formula, case, functional, remark, theoretical mean energy of the second-lowest impurity band in the gap (above the valence band edge) [eV], theoretical bottom of the second-lowest impurity band in the gap (above the valence band edge) [eV], theoretical top of the second-lowest impurity band in the gap (above the valence band edge) [eV], filling of the second-lowest impurity band in the gap [%], share on Pb of the second-lowest impurity band in the gap [%], share on Pb's neighbors of the second-lowest impurity band in the gap [%]
heavily lead-doped 3C-SiC (F-43m) with 1.56% carbon-site substitution (7.6×10²⁰ cm⁻³), "periodic charge-neutral doping, pristine r2SCAN lattice constants, SOC not included", LAK on r2SCAN geometries, not checked against measurements, 1.25, 1.09, 1.43, 100, 31, 21